Nd2O2(CN2) in P-3m1 / r²SCAN / field gradient Vzz (C) -4.14 ×10²¹ V/m² / field gradient's asymmetry (C) 0.00 / field gradient Vzz (O) -0.49 ×10²¹ V/m² / field gradient's asymmetry (O) 0.00 / quadrupole coupling size (O) 0.305 MHz / highest NQR line (O) 0.091 MHz
CsMnPuF6 in P312 / HSE06 / sizes of the largest moments within atomic spheres (Pu) 4.38 μB / sizes of the largest moments within atomic spheres (Mn) 4.28 μB